Calculated properties

compound	space group	case	functional	remark	highest Γ-point phonon frequency [cm^-1]
trigonal PbSiC	P-3m1	-	HSE12s	without LO-TO splitting	1460
L21 TaNi2Al	-	(001) plane strained biaxially by +0.5%	HSE	without LO-TO splitting	306
Al3B2P3As2	R3m	-1.5% biaxial strain in the (0001) plane	HSE	without LO-TO splitting	759
rhombohedral Si2Ge3	R-3m	-	GGA-PBEsol	without LO-TO splitting	482
MoSi2-type Au2Al	I4/mmm	-	SevenNet-0 (machine-learned potential)	without LO-TO splitting	168
tetragonal CaSr3S4 (calcium strontium sulfide)	P4/mmm	(100) plane strained biaxially by +3%	GGA-PBEsol	without LO-TO splitting	254
hexagonal Y3AgAl3Ge2 (yttrium silver aluminum germanide)	P-62m	-	PET-MAD-S 1.6 (machine-learned potential)	without LO-TO splitting	274
TiHf2CN2	I4mm	-	PET-OMAD-S (machine-learned potential)	without LO-TO splitting	632
trigonal TaGe (tantalum germanide)	P3m1	-	GGA-PBEsol	without LO-TO splitting	271
alpha-SnO	P4/nmm	-2% uniaxial strain along [110]	optB88-vdW	without LO-TO splitting	463
orthorhombic SrGa2O4 (strontium gallium oxide)	Pnma	-	MACE-MPA-0 (machine-learned potential)	without LO-TO splitting	593
tetragonal Ca2ZnNSb	P4/mmm	-	PET-MAD-S 1.6 (machine-learned potential)	without LO-TO splitting	546
trigonal ScPbIO6	P312	-	r²SCAN	without LO-TO splitting	685
orthorhombic AuBr (gold bromide)	Cmme	-	rev-vdW-DF2	without LO-TO splitting	226
pyrophyllite dehydroxylate (Al2Si4O11)	-	(001) plane strained biaxially by +0.75%	HSE06+D3(BJ)	without LO-TO splitting	1144
L12 Pt3Al	-	(110) plane strained biaxially by -1.6%	CHGNet 0.3.0 (machine-learned potential)	without LO-TO splitting	223